Computed values

BaPbTi2O6 in Pmm2; DFT-r2SCAN (remark: doubtful: it relaxed to a cell whose proportions differ from the given one's by over 8%); electron effective mass m*: 0.75 mₑ
In2GeSiO7 in Cm; DFT-PBEsol; electron effective mass m*: 0.29 mₑ
rhombohedral Li2SbBiO6 in R3; r2SCAN+rVV10; electron effective mass m*: 0.48 mₑ
tetragonal ScLaPbO4 in I4mm, -1.5% uniaxial strain along [001]; DFT-PBE; electron effective mass m*: 0.52 mₑ
orthorhombic CdZn2S3 in Cmc2_1; DFT-r2SCAN; electron effective mass m*: 0.19 mₑ
rhombohedral SnBi2CaO6 in R-3, -0.75% biaxial strain in the (0001) plane; AM05; electron effective mass m*: 0.55 mₑ
rhombohedral AlFe2BiO6 in R3; DFT (LDA); electron effective mass m*: 1.63 mₑ
rhombohedral SnCdMg3SiO8 in R3m; DFT-PBE; electron effective mass m*: 0.30 mₑ